DFT results

AlGa3Sb4 (space group P-43m) / DFT-PBEsol / energy of mixing from GaSb and AlSb in the F-43m structure: 3.161 meV/atom